DFT results

compound & system & method & remark & result \\
\hline
peroxide O-O bond arising from self-trapping of holes (net charge +2) in amorphous In-Ga-Zn-O with [In]:[Ga]:[Zn] = 2:1:1 & on atoms up to a few Å from a valence-band-edge O atom initially bound to Ga at 1.84 Å and to Zn at 1.87 and 1.89 Å, Fermi energy at the conduction band edge, with respect to the perfect film & HISS & a learned potential made the glass; not checked against measurements, and a related check on crystals missed; one site in one model & E^f (q = +2) 3.50 eV \\
oxygen vacancy in amorphous In–Ga–O (In:Ga = 1:1) & averaged over 4 sites, each O site surrounded by 2 In + 1 Ga, Fermi level at the conduction band minimum, referenced to ½O$_{2}$ & DFT-HSE06 & a learned potential made the glass; not checked against measurements; some of its traps are shallow in r2SCAN, and may ionise in a larger cell & E^f (q = 0) 3.10 eV \\
substitutional N at the O site in amorphous In$_{2}$O$_{3}$ & site: O, original coordination: 3 In (2.09, 2.14, 2.17 Å), Fermi level: CBM, reference states: ½N$_{2}$ and ½O$_{2}$ & HISS & a learned potential made the glass; not checked against measurements, and a related check on crystals missed; a single hole may be bound too weakly; one site in one model & E^f (q = 0) 4.38 eV \\
interstitial H in amorphous In-Zn-O with an In/Zn atomic ratio of 1/3 & averaged over sites, E$_{F}$ = CBM, ½H$_{2}$ reference & DFT-HSE06 & a learned potential made the glass; not checked against measurements; some of its traps are shallow in r2SCAN, and may ionise in a larger cell & E^f (q = -1) 1.14 eV; formation energy in charge state -1 (hydride configurations only for charge -1) 1.36 eV \\
substitutional nitrogen impurity (N_O) in amorphous In-Ga-Zn-O of composition In:Ga:Zn = 2:2:1 & fourfold oxygen site, In–O bonds of 2.10, 2.11, 2.16 and 2.65 Å before substitution, ε$_{F}$ at the CBM, ½N$_{2}$ and ½O$_{2}$ as references & HISS & a learned potential made the glass; not checked against measurements, and a related check on crystals missed; a single hole may be bound too weakly; one site in one model & E^f (q = 0) 4.81 eV \\
N on O's site in amorphous InGaZnO4 (cooled at 3 K/ps) & mean over sites, Fermi level at the conduction band minimum, against ½N2 and ½O2 & HSE06 (relaxed in HSE06) & a learned potential made the glass; not checked against measurements, and a related check on crystals missed & E^f (q = +1) 5.64 eV; E^f (q = 0) 4.69 eV; E^f (q = -1) 3.69 eV \\
SiH3SiH2 adsorbed on Ru(0001) precovered with 1.9 acac per nm² & 1.59 nm² cell, acac: acetylacetonate & optB88-vdW//rev-vdW-DF2 & the same calculation in rev-vdW-DF2 missed its lab check on clean surfaces; an adsorbate has partly split; an adsorbed state may be short-lived & formation energy ΔE$_{f}$ with respect to gaseous SiH$_{4}$ and H$_{2}$ -3.76 eV \\
an interstitial N2 molecule in amorphous In-Ga-Zn oxide (In:Ga:Zn = 10:1:1) & at a site beside a void where it rests at charge 0 as an N2 molecule, with N bonded to Zn at 2.47 Å, and N bonded to In at 2.63 Å, Fermi level at the conduction band minimum, against N2 gas & DFT-r2SCAN & a learned potential made the glass; not checked against measurements; without dispersion; one site in one model & E^f (q = 0) 0.82 eV \\
Mo(NO)(ads) on Mo(321) & - & r²SCAN+rVV10//rev-vdW-DF2 & the same calculation in rev-vdW-DF2 missed its lab check; a ligand is bound by another atom than usual; some starts fell apart, so it may be short-lived & formation energy (reference phases: Mo(s), NH$_{3}$(g), H$_{2}$O(g), H$_{2}$(g)) 1.06 eV \\
adsorbed CH$_{3}$O on Rh(111) with preadsorbed CO at 6.0 per nm² & periodic surface cell of 1.01 square nanometres & RPBE//rev-vdW-DF2 & the same calculation in rev-vdW-DF2 missed its lab check on clean surfaces & reaction energy to form it from the gases CH$_{4}$, H$_{2}$O and H$_{2}$ 1.58 eV; ΔE$_{ads}$ relative to the clean surface (positive = weaker adsorption) -0.10 eV \\
SiF$_{2}$N(CH$_{3}$)$_{2}$ adspecies on the Si termination of Mo$_{3}$Si(110) & - & rev-vdW-DF2 & this method missed its lab check & ΔE$_{f}$ (references: CH$_{4}$(g), NH$_{3}$(g), SiH$_{4}$(g), HF(g), H$_{2}$(g)) -2.73 eV \\
amorphous indium gallium oxide (In:Ga = 1:5) with self-trapped holes forming a peroxide defect of charge +2 & on atoms up to a few Å from a valence-band-edge O atom initially bound to Ga at 1.86 Å and to In at 2.03 and 2.13 Å, Fermi energy at the conduction band edge, with respect to the perfect film & DFT-r2SCAN & a learned potential made the glass; not checked against measurements, and a related check on crystals missed; one site in one model & E^f (q = +2) 3.31 eV \\
SiI2CH3 adsorbed on Si-terminated C54-TiSi2(111) & - & rev-vdW-DF2 & this method missed its lab check & ΔE$_{form}$ (ref. CH$_{4}$(g), SiH$_{4}$(g), HI(g), H$_{2}$(g)) -2.35 eV \\
carbon interstitial (C_i) in the vicinity of the SiO$_{2}$–4H-SiC(11$\bar{2}$0) interface & 4.7 Å into the amorphous SiO2 from interface 1, bonded to 2 O + 1 Si at charge +2, bonded to 1 O + 2 Si at charge -2, Fermi level at the VBM of 4H-SiC, against graphite & DFT-r2SCAN & one site in one model; includes a wider rearrangement of the stack; not checked against measurements & defect formation energy E$_{f}$ for q = 0 4.65 eV \\
F_i defect in amorphous In-Ga-Zn oxide, cation ratio In:Ga:Zn = 5:1:6 & site where it relaxes to a fluoride ion in the -1 charge state, F coordinated to Zn (1.99 Å) and In (2.06 Å), Fermi level at the CBM, relative to ½F$_{2}$ & DD-PBE0 & a learned potential made the glass; not checked against measurements; one site in one model & E^f (q = -1) -3.23 eV \\
AlCpCl adsorbed on Al-terminated Al3Ti(110) & - & RPBE//rev-vdW-DF2 & the same calculation in rev-vdW-DF2 missed its lab check & formation energy (reference phases: Al(s), CH$_{4}$(g), HCl(g), H$_{2}$(g)) 4.72 eV \\
atom of hydrogen bound to the silicon-terminated (111) face of CoSi$_{2}$ already covered with 6.3 iodine atoms per square nanometer & periodic surface cell of 1.12 square nanometres & optB88-vdW//rev-vdW-DF2 & the same calculation in rev-vdW-DF2 missed its lab check on clean surfaces; the layer rearranges into a lower form than its reference & formation energy relative to H$_{2}$(g) -0.21 eV; ΔE$_{ads}$ relative to the clean surface (positive = weaker adsorption) 0.10 eV \\
CCHCHCC adsorbed on Ir(211) & - & RPBE//rev-vdW-DF2 & the same calculation in rev-vdW-DF2 missed its lab check & formation energy ΔE$_{f}$ with respect to gaseous CH$_{4}$ and H$_{2}$ 6.72 eV \\
O$_{2}$ interstitial in amorphous Ga-Zn oxide with a cation ratio of Ga:Zn = 1:1 & site adjoining a void, optimized at q = 0 to O$_{2}$ of spin multiplicity 3, one O with no M–O bond, the other with a 2.39 Å bond to Zn, ε$_{F}$ at the CBM, chemical potential set by O$_{2}$ gas & HISS & a learned potential made the glass; not checked against measurements, and a related check on crystals missed; without dispersion; one site in one model & E^f (q = 0) 0.61 eV; E^f (q = -1) -1.03 eV; E^f (q = -2) -1.96 eV \\
Ti(HBr)(NH2)Br adsorbed on N/Ti-terminated TiN(100) & - & r²SCAN+rVV10//rev-vdW-DF2 & the same calculation in rev-vdW-DF2 missed its lab check; some starts fell apart, so it may be short-lived & formation energy (reference phases: Ti(s), HBr(g), NH$_{3}$(g), H$_{2}$(g)) -3.70 eV \\
Si(CH3)(N(C(CH3)(NCH(CH3)2))(CH(CH3)2)) adsorbed on Co(0001) & - & RPBE//rev-vdW-DF2 & the same calculation in rev-vdW-DF2 missed its lab check & ΔE$_{form}$ (ref. CH$_{4}$(g), SiH$_{4}$(g), NH$_{3}$(g), H$_{2}$(g)) 9.05 eV \\
SiBr$_{2}$I bound to the silicon-terminated (10$\bar{1}$1) face of hexagonal-phase MoSi$_{2}$ & - & r²SCAN+rVV10//rev-vdW-DF2 & the same calculation in rev-vdW-DF2 missed its lab check; the surface itself rearranges; some starts fell apart, so it may be short-lived & ΔE$_{form}$ (ref. HBr(g), SiH$_{4}$(g), HI(g), H$_{2}$(g)) -3.54 eV \\
interstitial O in amorphous In-Ga oxide (In:Ga = 1:2) & at a site where it rests at charge 0 as a peroxide ion, with O bonded to Ga at 1.90 Å, Ga at 2.05 Å, and O bonded to Ga at 1.97 Å, Ga at 2.01 Å, Fermi level at the conduction band minimum, against ½O2 & HSE06 (relaxed in HSE06) & a learned potential made the glass; not checked against measurements, and a related check on crystals missed; one site in one model & E^f (q = -1) 0.38 eV; E^f (q = -2) -1.49 eV \\
interstitial O in amorphous In-Ga-Zn oxide (In:Ga:Zn = 2:3:1) & at a site where it rests at charge 0 as a peroxide ion, with O bonded to Ga at 2.11 Å, In at 2.20 Å, In at 2.54 Å, and O bonded to Ga at 2.16 Å, In at 2.17 Å, In at 2.48 Å, Fermi level at the conduction band minimum, against ½O2 & HISS & a learned potential made the glass; not checked against measurements, and a related check on crystals missed; one site in one model & E^f (q = 0) 0.96 eV \\